Simulation summary

| crystal | space group | functional | remark | energy of mixing from Ra2ScSbO6 and Ca2ScSbO6 in the Fm-3m structure [meV/atom] |
|---|---|---|---|---|
| RaCaScSbO6 | F-43m, #216 | HSE06 | doubtful: the cell and its end members may not have kept one structure | 22.64 |